Computed values

We ran Boltzmann equation in PET-MAD, on a structure that the potential relaxed and DFT didn't on CsCuO (I4/mmm) (temperature: 300) and found that its average phonon thermal conductivity at 300 K from Boltzmann transport with an ML potential is 1.20 W/m·K, its lattice contribution to the thermal conductivity at 300 K, maximum over all directions (Boltzmann transport, machine-learnt potential) is 1.41 W/m·K, its smallest principal value of the MLIP-based BTE lattice thermal conductivity tensor at 300 K is 1.09 W/m·K, its κL,max/κL,min at 300 K (MLIP, BTE) is 1.29, its MLIP-BTE average κ_lat at 300 K with no isotope scattering is 1.20 W/m·K and its average phonon linewidth as a percentage of frequency at 300 K from a BTE calculation with a machine learning potential (MLP) is 4.60 %.
We ran Boltzmann equation in PET-OMat, on a structure that the potential relaxed and DFT didn't on Y3Cu3O7 (P6_3/m) (temperature: 300) and found that its average phonon thermal conductivity at 300 K from Boltzmann transport with an ML potential is 6.43 W/m·K, its lattice contribution to the thermal conductivity at 300 K, maximum over all directions (Boltzmann transport, machine-learnt potential) is 6.70 W/m·K, its smallest principal value of the MLIP-based BTE lattice thermal conductivity tensor at 300 K is 5.89 W/m·K, its κL,max/κL,min at 300 K (MLIP, BTE) is 1.14, its MLIP-BTE average κ_lat at 300 K with no isotope scattering is 6.49 W/m·K and its average phonon linewidth as a percentage of frequency at 300 K from a BTE calculation with a machine learning potential (MLP) is 3.53 %.
We ran Boltzmann equation in PET-MAD, on a structure that the potential relaxed and DFT didn't on NaCuO2 (C2/m) (temperature: 300) and found that its average phonon thermal conductivity at 300 K from Boltzmann transport with an ML potential is 16.81 W/m·K, its lattice contribution to the thermal conductivity at 300 K, maximum over all directions (Boltzmann transport, machine-learnt potential) is 34.92 W/m·K, its smallest principal value of the MLIP-based BTE lattice thermal conductivity tensor at 300 K is 5.81 W/m·K, its κL,max/κL,min at 300 K (MLIP, BTE) is 6.00, its MLIP-BTE average κ_lat at 300 K with no isotope scattering is 16.94 W/m·K and its average phonon linewidth as a percentage of frequency at 300 K from a BTE calculation with a machine learning potential (MLP) is 2.05 %.
We ran Boltzmann equation in PET-MAD, on a structure that the potential relaxed and DFT didn't on Li2MgSiS4 (I-4) (temperature: 300) and found that its average phonon thermal conductivity at 300 K from Boltzmann transport with an ML potential is 10.65 W/m·K, its lattice contribution to the thermal conductivity at 300 K, maximum over all directions (Boltzmann transport, machine-learnt potential) is 12.84 W/m·K, its smallest principal value of the MLIP-based BTE lattice thermal conductivity tensor at 300 K is 9.56 W/m·K, its κL,max/κL,min at 300 K (MLIP, BTE) is 1.34, its MLIP-BTE average κ_lat at 300 K with no isotope scattering is 10.81 W/m·K and its average phonon linewidth as a percentage of frequency at 300 K from a BTE calculation with a machine learning potential (MLP) is 1.15 %.
When Zn3WN4 (P-43m) (temperature: 300) is calculated with Boltzmann equation in PET-MAD, on a structure that the potential relaxed and DFT didn't, the average phonon thermal conductivity at 300 K from Boltzmann transport with an ML potential is 52.38 W/m·K, the lattice contribution to the thermal conductivity at 300 K, maximum over all directions (Boltzmann transport, machine-learnt potential) is 52.38 W/m·K, the smallest principal value of the MLIP-based BTE lattice thermal conductivity tensor at 300 K is 52.38 W/m·K, the κL,max/κL,min at 300 K (MLIP, BTE) is 1.00, the MLIP-BTE average κ_lat at 300 K with no isotope scattering is 62.00 W/m·K and the average phonon linewidth as a percentage of frequency at 300 K from a BTE calculation with a machine learning potential (MLP) is 0.44 %.
We ran Boltzmann equation in PET-MAD, on a structure that the potential relaxed and DFT didn't on Os3GaAlSi3 (P-1) (temperature: 300) and found that its average phonon thermal conductivity at 300 K from Boltzmann transport with an ML potential is 8.81 W/m·K, its lattice contribution to the thermal conductivity at 300 K, maximum over all directions (Boltzmann transport, machine-learnt potential) is 9.47 W/m·K, its smallest principal value of the MLIP-based BTE lattice thermal conductivity tensor at 300 K is 8.08 W/m·K, its κL,max/κL,min at 300 K (MLIP, BTE) is 1.17, its MLIP-BTE average κ_lat at 300 K with no isotope scattering is 8.88 W/m·K and its average phonon linewidth as a percentage of frequency at 300 K from a BTE calculation with a machine learning potential (MLP) is 1.07 %.
When Ni2(SeO3)F2 (Pnma) (temperature: 300) is calculated with Boltzmann equation in PET-OMat, on a structure that the potential relaxed and DFT didn't (remark: without scattering by spins), the average phonon thermal conductivity at 300 K from Boltzmann transport with an ML potential is 5.35 W/m·K, the lattice contribution to the thermal conductivity at 300 K, maximum over all directions (Boltzmann transport, machine-learnt potential) is 5.93 W/m·K, the smallest principal value of the MLIP-based BTE lattice thermal conductivity tensor at 300 K is 4.72 W/m·K, the κL,max/κL,min at 300 K (MLIP, BTE) is 1.26, the MLIP-BTE average κ_lat at 300 K with no isotope scattering is 5.41 W/m·K and the phonon thermal conductivity along a at 300 K from the BTE with MLIP force constants is 5.42 W/m·K.
We ran Boltzmann equation in PET-OMat, on a structure that the potential relaxed and DFT didn't on Na2NiSnO4 (C2/m) (temperature: 300) and found that its average phonon thermal conductivity at 300 K from Boltzmann transport with an ML potential is 3.49 W/m·K, its lattice contribution to the thermal conductivity at 300 K, maximum over all directions (Boltzmann transport, machine-learnt potential) is 4.07 W/m·K, its smallest principal value of the MLIP-based BTE lattice thermal conductivity tensor at 300 K is 2.81 W/m·K, its κL,max/κL,min at 300 K (MLIP, BTE) is 1.45, its MLIP-BTE average κ_lat at 300 K with no isotope scattering is 3.51 W/m·K and its average phonon linewidth as a percentage of frequency at 300 K from a BTE calculation with a machine learning potential (MLP) is 2.33 %.
We ran Boltzmann equation in PET-MAD, on a structure that the potential relaxed and DFT didn't on Cu2MgGeTe4 (I-42m) (temperature: 300) and found that its average phonon thermal conductivity at 300 K from Boltzmann transport with an ML potential is 7.65 W/m·K, its lattice contribution to the thermal conductivity at 300 K, maximum over all directions (Boltzmann transport, machine-learnt potential) is 7.84 W/m·K, its smallest principal value of the MLIP-based BTE lattice thermal conductivity tensor at 300 K is 7.27 W/m·K, its κL,max/κL,min at 300 K (MLIP, BTE) is 1.08, its MLIP-BTE average κ_lat at 300 K with no isotope scattering is 7.83 W/m·K and its average phonon linewidth as a percentage of frequency at 300 K from a BTE calculation with a machine learning potential (MLP) is 1.16 %.
We ran Boltzmann equation in PET-OMat, on a structure that the potential relaxed and DFT didn't on Dy2O3 (Ia-3) (temperature: 300) and found that its average phonon thermal conductivity at 300 K from Boltzmann transport with an ML potential is 10.68 W/m·K, its lattice contribution to the thermal conductivity at 300 K, maximum over all directions (Boltzmann transport, machine-learnt potential) is 10.68 W/m·K, its smallest principal value of the MLIP-based BTE lattice thermal conductivity tensor at 300 K is 10.68 W/m·K, its κL,max/κL,min at 300 K (MLIP, BTE) is 1.00, its MLIP-BTE average κ_lat at 300 K with no isotope scattering is 10.71 W/m·K and its average phonon linewidth as a percentage of frequency at 300 K from a BTE calculation with a machine learning potential (MLP) is 1.60 %.
When CoZnIn2 (P42/mnm) (temperature: 300) is calculated with Boltzmann equation in PET-MAD, on a structure that the potential relaxed and DFT didn't (remark: without scattering by electrons), the average phonon thermal conductivity at 300 K from Boltzmann transport with an ML potential is 2.29 W/m·K, the lattice contribution to the thermal conductivity at 300 K, maximum over all directions (Boltzmann transport, machine-learnt potential) is 2.31 W/m·K, the smallest principal value of the MLIP-based BTE lattice thermal conductivity tensor at 300 K is 2.28 W/m·K, the κL,max/κL,min at 300 K (MLIP, BTE) is 1.02, the MLIP-BTE average κ_lat at 300 K with no isotope scattering is 2.30 W/m·K and the phonon thermal conductivity along a at 300 K from the BTE with MLIP force constants is 2.28 W/m·K.
We ran Boltzmann equation in PET-MAD, on a structure that the potential relaxed and DFT didn't on CaRh2O4 (P2_1/m) (temperature: 300) and found that its average phonon thermal conductivity at 300 K from Boltzmann transport with an ML potential is 24.29 W/m·K, its lattice contribution to the thermal conductivity at 300 K, maximum over all directions (Boltzmann transport, machine-learnt potential) is 32.80 W/m·K, its smallest principal value of the MLIP-based BTE lattice thermal conductivity tensor at 300 K is 10.11 W/m·K, its κL,max/κL,min at 300 K (MLIP, BTE) is 3.25, its MLIP-BTE average κ_lat at 300 K with no isotope scattering is 24.60 W/m·K and its average phonon linewidth as a percentage of frequency at 300 K from a BTE calculation with a machine learning potential (MLP) is 0.60 %.
When Cu2MgTiSe4 (P-42m) (temperature: 300) is calculated with Boltzmann equation in PET-MAD, on a structure that the potential relaxed and DFT didn't, the average phonon thermal conductivity at 300 K from Boltzmann transport with an ML potential is 5.36 W/m·K, the lattice contribution to the thermal conductivity at 300 K, maximum over all directions (Boltzmann transport, machine-learnt potential) is 5.52 W/m·K, the smallest principal value of the MLIP-based BTE lattice thermal conductivity tensor at 300 K is 5.03 W/m·K, the κL,max/κL,min at 300 K (MLIP, BTE) is 1.10, the MLIP-BTE average κ_lat at 300 K with no isotope scattering is 5.46 W/m·K and the average phonon linewidth as a percentage of frequency at 300 K from a BTE calculation with a machine learning potential (MLP) is 1.78 %.
When BiIr3S6 (P-31c) (temperature: 300) is calculated with Boltzmann equation in PET-MAD, on a structure that the potential relaxed and DFT didn't, the average phonon thermal conductivity at 300 K from Boltzmann transport with an ML potential is 5.25 W/m·K, the lattice contribution to the thermal conductivity at 300 K, maximum over all directions (Boltzmann transport, machine-learnt potential) is 7.04 W/m·K, the smallest principal value of the MLIP-based BTE lattice thermal conductivity tensor at 300 K is 1.66 W/m·K, the κL,max/κL,min at 300 K (MLIP, BTE) is 4.23, the MLIP-BTE average κ_lat at 300 K with no isotope scattering is 5.27 W/m·K and the average phonon linewidth as a percentage of frequency at 300 K from a BTE calculation with a machine learning potential (MLP) is 1.20 %.
When CsGdO2 (P6_3/mmc) (temperature: 300) is calculated with Boltzmann equation in PET-OMat, on a structure that the potential relaxed and DFT didn't, the average phonon thermal conductivity at 300 K from Boltzmann transport with an ML potential is 3.83 W/m·K, the lattice contribution to the thermal conductivity at 300 K, maximum over all directions (Boltzmann transport, machine-learnt potential) is 4.46 W/m·K, the smallest principal value of the MLIP-based BTE lattice thermal conductivity tensor at 300 K is 2.59 W/m·K, the κL,max/κL,min at 300 K (MLIP, BTE) is 1.72, the MLIP-BTE average κ_lat at 300 K with no isotope scattering is 3.84 W/m·K and the average phonon linewidth as a percentage of frequency at 300 K from a BTE calculation with a machine learning potential (MLP) is 4.02 %.
We ran Boltzmann equation in PET-MAD, on a structure that the potential relaxed and DFT didn't on ZrCoCuCdSb2 (R3m) (temperature: 300) and found that its average phonon thermal conductivity at 300 K from Boltzmann transport with an ML potential is 2.04 W/m·K, its lattice contribution to the thermal conductivity at 300 K, maximum over all directions (Boltzmann transport, machine-learnt potential) is 2.19 W/m·K, its smallest principal value of the MLIP-based BTE lattice thermal conductivity tensor at 300 K is 1.74 W/m·K, its κL,max/κL,min at 300 K (MLIP, BTE) is 1.26, its MLIP-BTE average κ_lat at 300 K with no isotope scattering is 2.05 W/m·K and its average phonon linewidth as a percentage of frequency at 300 K from a BTE calculation with a machine learning potential (MLP) is 2.49 %.
When Zn4SeS3 (P-43m) (temperature: 300) is calculated with Boltzmann equation in PET-MAD, on a structure that the potential relaxed and DFT didn't, the average phonon thermal conductivity at 300 K from Boltzmann transport with an ML potential is 21.84 W/m·K, the lattice contribution to the thermal conductivity at 300 K, maximum over all directions (Boltzmann transport, machine-learnt potential) is 21.84 W/m·K, the smallest principal value of the MLIP-based BTE lattice thermal conductivity tensor at 300 K is 21.84 W/m·K, the κL,max/κL,min at 300 K (MLIP, BTE) is 1.00, the MLIP-BTE average κ_lat at 300 K with no isotope scattering is 23.32 W/m·K and the average phonon linewidth as a percentage of frequency at 300 K from a BTE calculation with a machine learning potential (MLP) is 1.60 %.
When CoMn4O5 (Ima2) (temperature: 300) is calculated with Boltzmann equation in PET-OMat, on a structure that the potential relaxed and DFT didn't, the average phonon thermal conductivity at 300 K from Boltzmann transport with an ML potential is 6.25 W/m·K, the lattice contribution to the thermal conductivity at 300 K, maximum over all directions (Boltzmann transport, machine-learnt potential) is 8.31 W/m·K, the smallest principal value of the MLIP-based BTE lattice thermal conductivity tensor at 300 K is 4.55 W/m·K, the κL,max/κL,min at 300 K (MLIP, BTE) is 1.83, the MLIP-BTE average κ_lat at 300 K with no isotope scattering is 6.25 W/m·K and the average phonon linewidth as a percentage of frequency at 300 K from a BTE calculation with a machine learning potential (MLP) is 1.86 %.
When FeGeAsO6 (P312) (temperature: 300) is calculated with Boltzmann equation in PET-OMat, on a structure that the potential relaxed and DFT didn't, the average phonon thermal conductivity at 300 K from Boltzmann transport with an ML potential is 12.54 W/m·K, the lattice contribution to the thermal conductivity at 300 K, maximum over all directions (Boltzmann transport, machine-learnt potential) is 13.37 W/m·K, the smallest principal value of the MLIP-based BTE lattice thermal conductivity tensor at 300 K is 10.89 W/m·K, the κL,max/κL,min at 300 K (MLIP, BTE) is 1.23, the MLIP-BTE average κ_lat at 300 K with no isotope scattering is 12.69 W/m·K and the average phonon linewidth as a percentage of frequency at 300 K from a BTE calculation with a machine learning potential (MLP) is 1.27 %.
We ran Boltzmann equation in PET-MAD, on a structure that the potential relaxed and DFT didn't on CsCdGaTe3 (C2/c) (temperature: 300) and found that its average phonon thermal conductivity at 300 K from Boltzmann transport with an ML potential is 0.48 W/m·K, its lattice contribution to the thermal conductivity at 300 K, maximum over all directions (Boltzmann transport, machine-learnt potential) is 0.59 W/m·K, its smallest principal value of the MLIP-based BTE lattice thermal conductivity tensor at 300 K is 0.28 W/m·K, its κL,max/κL,min at 300 K (MLIP, BTE) is 2.09, its MLIP-BTE average κ_lat at 300 K with no isotope scattering is 0.49 W/m·K and its average phonon linewidth as a percentage of frequency at 300 K from a BTE calculation with a machine learning potential (MLP) is 3.14 %.
We ran Boltzmann equation in PET-MAD, on a structure that the potential relaxed and DFT didn't on SrCaHgSbAs (Cmc2_1) (temperature: 300) and found that its average phonon thermal conductivity at 300 K from Boltzmann transport with an ML potential is 1.00 W/m·K, its lattice contribution to the thermal conductivity at 300 K, maximum over all directions (Boltzmann transport, machine-learnt potential) is 1.37 W/m·K, its smallest principal value of the MLIP-based BTE lattice thermal conductivity tensor at 300 K is 0.76 W/m·K, its κL,max/κL,min at 300 K (MLIP, BTE) is 1.79, its MLIP-BTE average κ_lat at 300 K with no isotope scattering is 1.01 W/m·K and its average phonon linewidth as a percentage of frequency at 300 K from a BTE calculation with a machine learning potential (MLP) is 3.02 %.
When Y4O5S2 (Amm2) (temperature: 300) is calculated with Boltzmann equation in PET-MAD, on a structure that the potential relaxed and DFT didn't, the average phonon thermal conductivity at 300 K from Boltzmann transport with an ML potential is 6.54 W/m·K, the lattice contribution to the thermal conductivity at 300 K, maximum over all directions (Boltzmann transport, machine-learnt potential) is 8.73 W/m·K, the smallest principal value of the MLIP-based BTE lattice thermal conductivity tensor at 300 K is 3.68 W/m·K, the κL,max/κL,min at 300 K (MLIP, BTE) is 2.37, the MLIP-BTE average κ_lat at 300 K with no isotope scattering is 6.56 W/m·K and the average phonon linewidth as a percentage of frequency at 300 K from a BTE calculation with a machine learning potential (MLP) is 1.61 %.
We ran Boltzmann equation in PET-MAD, on a structure that the potential relaxed and DFT didn't on Na4MgAlAs3 (C2/m) (temperature: 300) and found that its average phonon thermal conductivity at 300 K from Boltzmann transport with an ML potential is 1.09 W/m·K, its lattice contribution to the thermal conductivity at 300 K, maximum over all directions (Boltzmann transport, machine-learnt potential) is 1.20 W/m·K, its smallest principal value of the MLIP-based BTE lattice thermal conductivity tensor at 300 K is 0.91 W/m·K, its κL,max/κL,min at 300 K (MLIP, BTE) is 1.32, its MLIP-BTE average κ_lat at 300 K with no isotope scattering is 1.09 W/m·K and its average phonon linewidth as a percentage of frequency at 300 K from a BTE calculation with a machine learning potential (MLP) is 5.73 %.
When AlGe4As (P3m1) (temperature: 300) is calculated with Boltzmann equation in PET-MAD, on a structure that the potential relaxed and DFT didn't, the average phonon thermal conductivity at 300 K from Boltzmann transport with an ML potential is 35.55 W/m·K, the lattice contribution to the thermal conductivity at 300 K, maximum over all directions (Boltzmann transport, machine-learnt potential) is 38.37 W/m·K, the smallest principal value of the MLIP-based BTE lattice thermal conductivity tensor at 300 K is 29.90 W/m·K, the κL,max/κL,min at 300 K (MLIP, BTE) is 1.28, the MLIP-BTE average κ_lat at 300 K with no isotope scattering is 38.40 W/m·K and the average phonon linewidth as a percentage of frequency at 300 K from a BTE calculation with a machine learning potential (MLP) is 0.43 %.